ordered GaTe₀.₅Se₀.₅ in P-3m1, trigonal, 2D sheet, 1L nanosheet by PET-OMat-S+D3(BJ) (machine-learned potential) => cleavage energy 0.3 J/m2